Calculated properties

- HfSiC2 (P3m1): SevenNet-0 (machine-learned potential) incompressibility 196 GPa